Computed values

DFT-r2SCAN run on NiHf₂P (space group P2₁/m), anion: P finished: energy of hydrolysis to PH3 = -0.99 eV per H₂O